Calculated properties

Calculations on the (10-10) surface of MgSc2SnO6 (P-3m1) (8.7 Å film) with mBEEF yield an ionization potential (IP) of 5.79 eV.

With PBEsol+DMFT, we obtain for an Ag-on-Ir substitution (Ag_Ir) (site 1 of 2) in RuIr2Co (I-4m2) (1 in 16) a maximum PM-phase persistent d-shell moment of 0.436 Bohr magnetons and a maximum equal-time d-shell moment of 1.567 Bohr magnetons.

With PET-OMAD-S (machine-learned potential), we obtain for WAu9Sn2 (R3) (far pair) a defect–defect interaction energy (negative if attractive) of -0.543 eV.

Calculations on Cu2Al(001) (I41/amd) (22.2 Å film) with r2SCAN+D3(BJ)-ATM yield a DOS near E_F (about ±0.2 eV) of 0.271 states/eV per atom.